DFT results

Q: What does HISS give for interstitial N (N_{i}) in α-quartz silica (total spin moment of 1 μB in the -2 charge state and 0 μB in the -3 charge state, with a metastable structure in the -3 charge state) (remark: one charge is never the lowest (negative U); an unsure charge correction; one vibration describes it poorly; such values missed their lab check)?
A: The Huang Rhys factor (charge -2, from the geometry of charge -3) is 93, the effective phonon energy (charge -2, along the -2/-3 configuration coordinate) is 21 meV, the Huang Rhys factor (charge -3, from the geometry of charge -2) is 66, the effective phonon energy (charge -3, along the -2/-3 configuration coordinate) is 30 meV and the emission width at 0 K (hole capture at charge -3) is 0.55 eV.